crystal	theory	remark	rate per path of hopping in the second easiest direction (25 °C) [s⁻¹]	rate per path of hopping in the second easiest direction (100 °C) [s⁻¹]	rate per path of hopping in the second easiest direction (250 °C) [s⁻¹]	rate per path of hopping in the second easiest direction (400 °C) [s⁻¹]
isolated Sb adatom on Ru(10$\bar{1}$0)	transition-state theory on r2SCAN+rVV10 with PBEsol's prefactor	this method missed its lab check on barriers; the slab's magnetism may be an artefact	3e-09	4.6e-05	2.7	1200
single Ta adatom on 3% biaxially tensile-strained Cu(110)	transition-state theory on PBEsol with r2SCAN+rVV10's prefactor	not checked against measurements; the adatom is metastable, as it's lower once it enters or rearranges the surface	1.6e-21	7.2e-15	2.7e-07	0.0044